With r²SCAN, we obtain for Zr$_2$AuH$_2$ (space group I4/mmm) a net magnetic moment μ of 0.00 μB per atom.
With r²SCAN, we obtain for RbK₂CuSi₄ (space group Ama2, No. 40) a net magnetic moment μ of 0.00 μB per atom.
Calculations on BaAc$_2$Te$_2$Se (space group Immm) with r2SCAN+rVV10 yield a net magnetic moment μ of 0.00 μB per atom.
Calculations on Sc$_3$MoC$_4$ (space group Immm) with r²SCAN yield a net magnetic moment μ of 0.00 μB per atom.
Calculations on Tc$_2$Rh$_3$ (space group R$\bar{3}$m) with r²SCAN yield a net magnetic moment μ of 0.00 μB per atom.
With r²SCAN, we obtain for RhTaO$_4$ (space group I4$_1$md) a net magnetic moment μ of 0.00 μB per atom.
Calculations on La2CBr2 (space group R-3m) with HSE06+D3 yield a net magnetic moment μ of 0.00 μB per atom.
With r²SCAN, we obtain for PbSnO3 (space group R-3) a net magnetic moment μ of 0.00 μB per atom.
Calculations on CsTh$_2$Te$_6$ (space group Amm2) with r2SCAN+rVV10 yield a net magnetic moment μ of 0.00 μB per atom.
With r2SCAN+rVV10, we obtain for CsLiTeO3 (space group R3m) a net magnetic moment μ of 0.00 μB per atom.
Calculations on HgIn$_2$S$_2$ (space group P$\bar{6}$m2) with r2SCAN+rVV10 yield a net magnetic moment μ of 0.00 μB per atom.
Calculations on Li$_2$ZrS$_3$ (space group P$\bar{1}$) with r²SCAN yield a net magnetic moment μ of 0.00 μB per atom.